Simulation summary

Task: estimate the r2SCAN result for M'-type gadolinium tantalate.
Answer: lowest optical phonon frequency ω_opt(Γ) 106 cm-1

Task: estimate the r2SCAN+rVV10 result for 2H-WS2 (P63/mmc).
Answer: lowest optical phonon frequency ω_opt(Γ) 25 cm-1 and highest phonon frequency at Γ with the non-analytical term correction 442 cm-1

Task: estimate the r2SCAN+U result for MgNiScTaO6 (R3).
Answer: lowest optical phonon frequency ω_opt(Γ) 188 cm-1